DFT results

With DFT-LDA, we obtain for NbMoRu3Co3 (Pm) a DOS within ~0.2 eV of E$_F$ of 0.939 states/eV per atom. With DFT-LDA, we obtain for TaWTe$_4$ (P$\bar{6}$m2, hexagonal) a DOS within ~0.2 eV of E$_F$ of 0.571 states/eV per atom. Calculations on PtPdSi$_2$ (Pmn2$_1$, orthorhombic) ((001) biaxial strain, ε = -3%) with DFT (PBEsol) yield a DOS within ~0.2 eV of E$_F$ of 0.258 states/eV per atom. With DFT (PBEsol), we obtain for hcp Ru (P63/mmc) (-1.2% biaxial strain in the (11-20) plane) a DOS within ~0.2 eV of E$_F$ of 0.769 states/eV per atom, a mean Fermi velocity ⟨v$_F$⟩ of 6.727 10⁵ m/s, an elastic strain energy of 9.426 meV/atom and a mean in-plane normal stress in the tension-positive convention of -9.344 GPa. With rSCAN, we obtain for ZrTiSi$_4$ (F222, orthorhombic) a DOS within ~0.2 eV of E$_F$ of 0.334 states/eV per atom. Calculations on NaSb (P4/mmm, tetragonal) ((001) biaxial strain, ε = +2%) with DFT (PBEsol) yield a DOS within ~0.2 eV of E$_F$ of 0.340 states/eV per atom, a mean Fermi velocity ⟨v$_F$⟩ of 11.38 10⁵ m/s, an elastic strain energy of 5.200 meV/atom and a mean in-plane normal stress in the tension-positive convention of 1.895 GPa. With DFT (PBEsol), we obtain for AgAuCuBi (P3m1) a DOS within ~0.2 eV of E$_F$ of 0.361 states/eV per atom. With r2SCAN meta-GGA, we obtain for PtFe$_4$ (I4/mmm, tetragonal) a DOS within ~0.2 eV of E$_F$ of 0.658 states/eV per atom, a spin polarisation near the Fermi level of -62.63 % and a largest atomic spin magnetic moment of 3.080 μB.